First-principles data

| crystal | symmetry | case | method | remark | result |
|---|---|---|---|---|---|
| the gas-phase ion-pair formation e⁻ + Au(NH3) → Au⁻ + NH3⁺ + e⁻ | - | - | B2GP-PLYP-D3(BJ)//ωB97X-D3(BJ) | not checked against measurements | thermochemical reaction threshold ΔE(0 K) 8.43 eV |
| the reaction Ir(EtCp)(cod)* + O* → Ir(cyclo[CCH2CH2CHCHCH2CH2CH])(EtCp)* + OH* on Ir(111) | - | cod: 1,5-cyclooctadiene | RPBE//rev-vdW-DF2 | this method puts whole depositions too far uphill | reaction energy at infinite separation of the adsorbed species -0.70 eV |
| low-density non-crystalline InGaZnO4 (mass density 5.24 g/cm³) | - | H atom (neighbours Zn at 1.81 Å (which has 3 O), In at 1.97 Å (4 O); nearest O at 2.79 and 2.97 Å) at an O vacancy holding one H (charge +1; as H on metal; the missing O was bonded to 1 In, 1 Ga and 1 Zn; nearest metals Zn at 1.9 Å, In at 2.2 Å, Zn at 2.7 Å, Ga at 2.9 Å and In at 3.2 Å) | LAK on r2SCAN geometries | such values missed their lab check, which had only other elements; a learned potential made the glass | nuclear quadrupole coupling constant C_Q of ²H 0.055 MHz; electric field gradient asymmetry parameter 0.08 |
| Si–Ge bond cleavage in SiH2(GeH3)-GeH3 (a cluster model of SiGe) by HF2⁻ in aqueous solution | - | 3 additional explicit water molecules, 1 M etchant, associative mechanism | ωB97M-V/SMD//B3LYP-D4 | this method missed its lab check; the change with temperature is unreliable; rough, as its top isn't a saddle; ωB97M-V's barriers for Ge and SiGe are far above those from measured etch rates | activation free energy at 80 °C (largest rise from the reactants or any earlier minimum) 84.4 kJ mol⁻¹; log10 of the Eyring rate constant per bond (s⁻¹) at 80 °C and 1 M etchant 0.4 |
| 7-layer MoSe2 with AbA BcB CaC AbA BcB CaC AbA stacking | - | anion positions in capital letters, lowest atomic plane first | rev-vdW-DF2 with spin-orbit coupling | not checked against measurements | layer-projected weight of the conduction band minimum (CBM) on layer 4 from the bottom 9 %; layer-projected weight of the conduction band minimum (CBM) on layer 5 from the bottom 2 %; layer-projected weight of the conduction band minimum (CBM) on layer 6 from the bottom 0.00 %; layer-projected weight of the conduction band minimum (CBM) on layer 7 from the bottom 0.00 % |
| Si(100)-(2×1), with one Cl on each dimer atom | - | etch step (*Si)2SiCl2 → the surface without it + SiCl2(g) (SiCl2 leaving; once the site has reacted with 1 Cl2), 1.18 nm² cell | rev-vdW-DF2//r2SCAN+rVV10 | r2SCAN+rVV10 missed its lab check on barriers; includes the strain of a crowded layer | kinetic barrier 1.09 eV; reverse barrier from the adsorbed products 0.19 eV; effective activation energy E_a,eff (largest uphill climb from any state to a later one, desorption included) 1.15 eV |
| V5SiB2 T2 phase | - | geometry optimized at the r²SCAN level | LAK + Boltzmann transport with a constant mean free path | the same calculation in r2SCAN missed its lab check | ordinary low-field Hall coefficient R_H for B ∥ a at 295 K (negative for electrons) 4.23 ×10⁻¹⁰ m³/C; ordinary Hall coefficient R_0 in the low-field limit (T = 295 K, H ∥ c, negative for electrons) 4.43 ×10⁻¹⁰ m³/C; orientation-averaged normal Hall coefficient at 295 K (low field, negative for n-type conduction) 4.30 ×10⁻¹⁰ m³/C |
| gas-phase reaction TaCl4(OSiMe3) → TaCl4 + OSiMe3 | - | - | ωB97M(2)//PBE0-D3(BJ) | not checked against measurements | bond dissociation enthalpy (BDE) at 298 K 477.4 kJ mol⁻¹ |
| reaction 2 Ni(tmeda)Cl2(g) + SiHCl3(g) + 3 H2(g) → Ni2Si(s) + 2 tmeda(g) + 7 HCl(g) | - | tmeda: tetramethylethylenediamine | ωB97M-V with measured sublimation enthalpies and rev-vdW-DF2's formation energy of the solid | this method missed its lab check | ΔH_298K for the reaction 2.97 eV |
| ditungsten nitride (W2N) | I4_1/amd | randomly placed Si atoms on W sites, c = 12.0/100 per lattice site, or 18% relative to W sites only, static ions, directional average | PBEsol + Kubo-Greenwood | not checked against measurements; many defects may have changed form on relaxing; not fully relaxed | residual resistivity ρ_0 163 micro-ohm cm; ratio of residual resistivity ρ_0 to defect content 14 μΩ cm per % of sites |
| gas-phase ligand exchange Pt(MeCp)(CH3)3 + Al(CH3)3 → Pt(CH3)4 + Al(MeCp)(CH3)2 | - | - | PBE0-D3(BJ)//ωB97X-D3(BJ) | not checked against measurements | enthalpy change of the reaction at 298 K 123.4 kJ mol⁻¹ |
| Mo_Ni in a-Ni55W45 | - | average over sites | PBEsol on r2SCAN geometries | the same calculation in r2SCAN missed its lab check; a learned potential made the glass; only 1 site gave a value; sites were chosen for an easy hop of the host's atom | ΔQ relative to Ni self-diffusion (ΔE_m − E_b, vacancy mechanism, E_b > 0 for attraction) -0.24 eV |
| a shorted capacitor of wurtzite AlN (0001) between N-ended WN(0001) electrodes | - | 8 cation planes thick, NiAs-type WN strained to fit the film, abrupt single-domain model | PBEsol on r2SCAN+rVV10 geometries | the same calculation in HSE06 missed its lab check; an electrode reconstructed; sensitive to spin | electron Schottky barrier height with polarization pointing away from the interface 3.42 eV; Φ_n (P pointing toward the interface) 3.50 eV; hole SBH at the interface on the tail side of the polarization vector 0.81 eV; p-type Schottky barrier with polarisation pointing towards the interface 0.73 eV |
| dissociative electron attachment to gas-phase NHBr giving NBr⁻ (a weakly bound complex of fragments) + H | - | - | B2GP-PLYP-D3(BJ)//ωB97X-D3(BJ) | not checked against measurements | thermochemical reaction threshold ΔE(0 K) 2.06 eV |
| ruthenium aluminide (RuAl) | Pm-3m | P trapped at a vacancy of Al, P adjacent to 8 Ru and 6 Al | r²SCAN | - | shortest phosphorus-ruthenium distance 2.48 angstrom; shortest phosphorus-aluminum distance 3.07 angstrom; P offset from the closest perfect-lattice Al position (a vacancy) 0.00 angstrom |
| layer of Mo adatoms on the Si-terminated (110) surface of Mo3Si | - | simulation cell of 1.35 nm² in the surface plane | rev-vdW-DF2 | lies above a mixture of thinner and denser layers in rev-vdW-DF2 | surface work function at 10.3 adsorbates/nm² 4.13 eV; mean Bader charge per adsorbate at 10.3 per nm² 0.06 e; surface work function at 11.8 adsorbates/nm² 4.40 eV; mean Bader charge per adsorbate at 11.8 per nm² 0.05 e; surface work function at 13.3 adsorbates/nm² 4.52 eV; mean Bader charge per adsorbate at 13.3 per nm² 0.04 e |